Computed values

| Formula | Space group | System | Functional | Remark | ΔE_f [eV] |
|---|---|---|---|---|---|
| Pt5TlSi | P4/mmm | neutral Tl vacancy, under +2.25% of biaxial strain in the (001) plane (on the ordered crystal's own axes), 28-atom cell, from the pure elements | PET-OMAD-S (machine-learned potential) | - | 2.3 |
| ZrTi3Si8 | Cm | neutral Si-on-Ti antisite (site 1 of 2), 24-atom cell, from the pure elements | DFT-PBE | doubtful: it includes the strain energy of another functional's geometry | 4.4 |
| Si3C2 | R-3m | neutral F interstitial, 40-atom cell, Si-rich | SevenNet-l3i5 (machine-learned potential) | - | 0.5 |
| ordered Sn0.75Si0.25O2 | Cmmm, orthorhombic | H_i^0, 24-atom cell, from the pure elements | SevenNet-l3i5+D3(BJ) (machine-learned potential) | - | 0.8 |
| Zr3PtS4Te4 | Pm, monoclinic | V_Zr^0 (site 2 of 3), 24-atom cell, from the pure elements | DFT (LDA) | doubtful: it includes the strain energy of another functional's geometry | 5.4 |
| orthorhombic antimony triselenide | Pnma, orthorhombic | V_Sb^0 (6-fold site), 40-atom cell, Sb-rich | PBE+D3(BJ) | - | 2.7 |
| Ag3Cu3AlSn | Pm, monoclinic | V_Al^0, 32-atom cell, from the pure elements | DFT-PBE | - | 1.6 |
| SiGe | Pm | neutral Ge vacancy (site 3 of 4), 32-atom cell, Ge-rich | DFT (LDA) | doubtful: it includes the strain energy of another functional's geometry | 3.3 |
| BeBr2 | Ibam | neutral Be interstitial, 30-atom cell, Be-rich | DFT-r2SCAN | doubtful: it includes the strain energy of another functional's geometry | 2.6 |
| olivine-type magnesium thioaluminate | - | V_Mg^0, 28-atom cell, from the pure elements | MACE-MPA-0 (machine-learned potential) | - | 4.8 |
| Li2ZrN2 | P-3m1 | neutral Zr vacancy, 45-atom cell, from the pure elements | DFT-r2SCAN | doubtful: it includes the strain energy of another functional's geometry | 11.8 |
| half-Heusler TaRuSb | - | Ta_Sb^0, 24-atom cell, from the pure elements | DFT-PBE | doubtful: it includes the strain energy of another functional's geometry | 2.0 |
| ordered Hf0.5Zr0.5N | P-1, triclinic | V_N^0 (next to 2 Hf and 4 Zr), 32-atom cell, from the pure elements | rev-vdW-DF2 | doubtful: it includes the strain energy of another functional's geometry | 3.7 |
| YSc2In2N5 | R3m | neutral Y-on-In antisite (site 1 of 2), 30-atom cell, from the pure elements | DFT-PBEsol | doubtful: it includes the strain energy of another functional's geometry | -3.9 |
| W4Se5S3 | Cm | neutral S vacancy (site 3 of 3), 24-atom cell, from the pure elements | SevenNet-l3i5+D3(BJ) (machine-learned potential) | - | 3.2 |
| luzonite-type In0.75Ga0.25As | P-43m, cubic | V_As^0, 32-atom cell, from the pure elements | DFT (LDA) | - | 2.6 |
| SnSi4C5 | P3m1 | neutral Si vacancy (site 2 of 4), 40-atom cell, from the pure elements | revPBE+D3(BJ) | doubtful: it includes the strain energy of another functional's geometry | 6.9 |
| ordered GaAs0.5Sb0.5 | R3m, rhombohedral | V_Sb^0 (site 1 of 2), 32-atom cell, from the pure elements | PET-OMAD-S (machine-learned potential) | - | 2.3 |
| Nb2AlC MAX phase | - | V_Al^0, 32-atom cell, from the pure elements | DFT-PBE | - | 3.2 |
| Si2GeSn | P-4m2 | neutral Si vacancy, 32-atom cell, from the pure elements | DFT-PBEsol | - | 1.8 |
| YSc2In3N6 | P3m1 | neutral Sc vacancy (site 1 of 2), 36-atom cell, from the pure elements | SevenNet-0+D3(BJ) (machine-learned potential) | - | 6.4 |
| ordered Sn0.5Si0.5O2 | Pc, monoclinic | O_i^0, 24-atom cell, from the pure elements | PBE+D3(BJ) | doubtful: it includes the strain energy of another functional's geometry | 1.2 |
| ordered In0.6Al0.4P | Imm2, orthorhombic | V_Al^0, 30-atom cell, from the pure elements | MACE-MPA-0 (machine-learned potential) | - | 3.8 |
| WMo2S6 | Cm, monoclinic | V_S^0 (site 4 of 6), 27-atom cell, from the pure elements | PBE+D3(BJ) | - | 3.1 |
| HfTiSe2Te2 | P3m1 | neutral Se vacancy (next to 3 Hf), 24-atom cell, from the pure elements | PBE+D3(BJ) | - | 3.9 |
| Cs2AgYBr6 | Fm-3m | neutral H interstitial, 30-atom cell, from the pure elements | MACE-MPA-0 (machine-learned potential) | - | 2.4 |
| MgZnSSe | P3m1, trigonal | V_Zn^0 (next to 3 S and 1 Se), 48-atom cell, from the pure elements | DFT-r2SCAN | - | 4.6 |
| CdZn2S2Se | P3m1, trigonal | V_Se^0, 24-atom cell, from the pure elements | RPBE | doubtful: it includes the strain energy of another functional's geometry | 2.7 |
| Ag9In2Sn | P2/m, monoclinic | Sn_i^0, 24-atom cell, from the pure elements | DFT-r2SCAN | doubtful: it includes the strain energy of another functional's geometry | 3.6 |
| Fe6PtNi | Fm-3m, cubic | Fe_Ni^0, 32-atom cell, from the pure elements | DFT-PBE | - | 0.4 |
| BiSb3Se2Te4 | P1, triclinic | V_Te^0 (site 1 of 4), 30-atom cell, from the pure elements | PBE+D3(BJ) | - | 1.5 |
| HfZrTi2Se8 | Pm | neutral Hf-on-Ti antisite (site 2 of 2), 24-atom cell, from the pure elements | DFT-PBEsol | doubtful: it includes the strain energy of another functional's geometry | -0.9 |